First-principles data

the CoCu (112̄0) surface (space group R3̄m) (7.5 Å film) was studied in PBE, where its average distance from each atom to its closest neighbor equals 2.413 Å, its vertical distance between the film's topmost and bottommost nuclei equals 6.269 Å and its shortest nearest-neighbor distance equals 2.338 Å.
The (11-20) surface of RuIr (space group P-6m2) (5.4 Å film) was studied in PBEsol, where its average distance from each atom to its closest neighbor equals 2.555 Å, its vertical distance between the film's topmost and bottommost nuclei equals 3.828 Å and its shortest nearest-neighbor distance equals 2.546 Å.
Within PBE, the Pd₃Zn (0001) surface (space group P6₃/mmc) (9.0 Å film) is found to have an average distance from each atom to its closest neighbor of 2.717 Å, a vertical distance between the film's topmost and bottommost nuclei of 6.752 Å and a shortest nearest-neighbor distance of 2.705 Å.
Within PBEsol, the NiCoS₂ (101̄0) surface (space group P3̄m1) (5.8 Å film) is found to have an average distance from each atom to its closest neighbor of 2.225 Å, a vertical distance between the film's topmost and bottommost nuclei of 4.617 Å and a shortest nearest-neighbor distance of 2.180 Å.
Within PBE, the (10-10) surface of Mn3Ir (space group P63/mmc) (8.9 Å film) (remark: doubtful) is found to have an average distance from each atom to its closest neighbor of 2.406 Å, a vertical distance between the film's topmost and bottommost nuclei of 7.335 Å and a shortest nearest-neighbor distance of 2.341 Å.
Within PBE, the Ga₃P₂As (010) surface (space group Imm2) (11.8 Å film) is found to have an average distance from each atom to its closest neighbor of 2.386 Å, a vertical distance between the film's topmost and bottommost nuclei of 10.30 Å and a shortest nearest-neighbor distance of 2.356 Å.
The (010) surface of Zr3MoC4 (space group C2/m) (6.5 Å film) was studied in PBEsol, where its average distance from each atom to its closest neighbor equals 2.109 Å, its vertical distance between the film's topmost and bottommost nuclei equals 4.794 Å and its shortest nearest-neighbor distance equals 2.007 Å.
The (010) surface of BaSeS (space group Cc) (4.9 Å film) was studied in PBE, where its average distance from each atom to its closest neighbor equals 2.515 Å, its vertical distance between the film's topmost and bottommost nuclei equals 3.672 Å and its shortest nearest-neighbor distance equals 2.260 Å.
the Ru₂CoNi (110) surface (space group Pmmm) (4.2 Å film) was studied in PBEsol, where its average distance from each atom to its closest neighbor equals 2.443 Å, its vertical distance between the film's topmost and bottommost nuclei equals 2.066 Å and its shortest nearest-neighbor distance equals 2.405 Å.
Within r²SCAN, the (11-20) surface of HfSiC2 (space group P3m1) (5.0 Å film) is found to have an average distance from each atom to its closest neighbor of 1.907 Å, a vertical distance between the film's topmost and bottommost nuclei of 3.609 Å and a shortest nearest-neighbor distance of 1.787 Å.
the 6H-ZnS (101̄0) surface (4.4 Å film) was studied in PBE, where its average distance from each atom to its closest neighbor equals 2.201 Å, its vertical distance between the film's topmost and bottommost nuclei equals 3.968 Å and its shortest nearest-neighbor distance equals 2.088 Å.
A 2D form of Mo₃WS₄Se₄ (space group R3m) (1 layer) was studied in r2SCAN+D3(BJ), where its average distance from each atom to its closest neighbor equals 2.444 Å, its separation of the outermost nuclei along the surface normal equals 3.220 Å and its lattice constant a equals 6.475 Å.
The (100) surface of PdNi (space group C2/m) (13.0 Å film) was studied in PBE, where its average distance from each atom to its closest neighbor equals 2.539 Å, its vertical distance between the film's topmost and bottommost nuclei equals 11.01 Å and its shortest nearest-neighbor distance equals 2.456 Å.
the WC-type VN (112̄0) surface (5.4 Å film) was studied in PBEsol, where its average distance from each atom to its closest neighbor equals 1.942 Å, its vertical distance between the film's topmost and bottommost nuclei equals 3.854 Å and its shortest nearest-neighbor distance equals 1.885 Å.
Within PBE, a 2D form of VReSe₃S is found to have an average distance from each atom to its closest neighbor of 2.427 Å, a separation of the outermost nuclei along the surface normal of 3.321 Å, a lattice constant a of 3.239 Å, a lattice parameter b of 5.628 Å, a mean bond length at the S site for 3-fold coordination of 2.367 Å and a mean bond length at the Se site for 3-fold coordination of 2.501 Å.
the Ti₂MoSi₆ (001) surface (space group C222) (6.5 Å film) was studied in r²SCAN, where its average distance from each atom to its closest neighbor equals 2.554 Å, its vertical distance between the film's topmost and bottommost nuclei equals 4.396 Å and its shortest nearest-neighbor distance equals 2.539 Å.